Calculated properties

tetragonal Cs2AgPbBr5Cl (space group I4mm, tetragonal) was studied in hybrid DFT (HSE06), where its calculated band-gap energy equals 0.0 eV.
cubic KHgBr3 (space group Pm-3m, cubic) was studied in DFT (r2SCAN), where its density of states N(E) averaged over approximately E_F ± 0.2 eV equals 0.148 states/eV per atom.
orthorhombic MoIrCo5Al (space group Amm2, orthorhombic) (-0.5% (100) biaxial strain) was studied in DFT (r2SCAN), where its volume equals 12 Å^3/atom.
rhombohedral Sb2S2Se (space group R3m, rhombohedral) was studied in r²SCAN+D3(BJ), where its lowest zone-centre optic mode frequency (negative when imaginary) equals 48.31 cm⁻¹.
Within DFT (PBEsol), tetragonal ordered Ge0.5Sn0.5S0.5Te0.5 (space group P4/mmm, tetragonal) is found to have a volume of 25 Å^3/atom.
rhombohedral IrCo2Ni2Al5 (space group R3m, rhombohedral) was studied in HSEsol, where its density of states N(E) averaged over approximately E_F ± 0.2 eV equals 0.192 states/eV per atom, its near-E_F spin polarization equals 47.92 % and its maximum atom-resolved spin moment equals 1.424 μB.
Mg2ZnAl (space group P63/mmc) was studied in DFT (r2SCAN), where its enthalpy of formation equals 0.0 eV/atom.
Within optPBE-vdW, tetragonal Ce2NiRh5B2 (space group I4/mmm, tetragonal) (remark: doubtful: it includes the strain energy of another functional's geometry) is found to have an enthalpy of formation of -0.7 eV/atom.
Within WC, monoclinic K3BSb2 (space group C2/c, monoclinic) (fixed K3BAs2 cell) is found to have a calculated lowest direct bandgap of 1.433 eV.
Within DFT (PBEsol), cubic ordered K0.5Rb0.5UO3 (space group Fm-3m, cubic) (+3% uniaxial strain parallel to [111]) is found to have a calculated band-gap energy of 0.3 eV.
Within DFT (LDA), orthorhombic Ti3Ru (space group Immm, orthorhombic) is found to have a volume of 15 Å^3/atom.
Within SG4, orthorhombic Bi2TeO6 (space group Cmce, orthorhombic) is found to have an electron band mass of 0.45 m0.
Within hybrid DFT (HSE06), MnRu3Co (space group I4mm) (on the lattice of MnFe3Co) is found to have a calculated band-gap energy of 0.0 eV.
orthorhombic RhCo3Ni2 (space group Amm2, orthorhombic) (+2.4% (001) biaxial strain) was studied in MACE-MPA-0 (machine-learned potential), where its volume equals 12 Å^3/atom.
Within DFT (PBEsol), tetragonal Sc2TiN3 (space group I4/mmm, tetragonal) is found to have a volume of 10 Å^3/atom.
Heusler MnCo2Ge (+1% (111) biaxial strain) was studied in SevenNet-0 (machine-learned potential), where its strain energy equals 1.435 meV atom⁻¹ and its average in-plane stress (tensile positive) equals 2.019 GPa.
Within DFT (r2SCAN), orthorhombic ordered Fe3Al0.75Ga0.25 (space group Imm2, orthorhombic) (↑↓↑↓ spin stacking of (010) planes) is found to have a magnetic moment of 0.0 Bohr magnetons per atom.
Within hybrid DFT (HSE06), tetragonal WNbO4 (space group I41md, tetragonal) is found to have a density of states N(E) averaged over approximately E_F ± 0.4 eV of 0.259 states/eV per atom.
orthorhombic Mo2IrCo5 (space group Amm2, orthorhombic) was studied in MACE-MPA-0 (machine-learned potential), where its volume equals 12 Å^3/atom.
Within DFT (PBEsol), vacancy-ordered double perovskite Cs2TeI6 is found to have a lowest zone-centre optic mode frequency (negative when imaginary) of 11.96 cm⁻¹, an average electronic part of the relative permittivity of 5.940, a n_∞ (orientational average) of 2.437 and a n_e − n_o of 0.000.
Within PBEsol+DMFT, NbTaCo10 (space group P312) (at 1.5 GPa) is found to have a largest long-lived d-shell local moment in the paramagnetic state of 0.498 μB, a maximum short-time (τ = 0) d-shell moment of 1.735 μB and a quasiparticle mass renormalization of 1.720.
B20 CrGe (space group P213, cubic) was studied in DFT (r2SCAN), where its magnetic moment equals 1.0 Bohr magnetons per atom.
monoclinic KP3O8 (space group C2/m, monoclinic) was studied in MACE-MPA-0 (machine-learned potential), where its enthalpy of formation equals -2.2 eV/atom.
trigonal Sn5Ge6C (space group P3m1, trigonal) was studied in DFT (LDA) (remark: doubtful: it includes the strain energy of another functional's geometry), where its enthalpy of formation equals 0.4 eV/atom.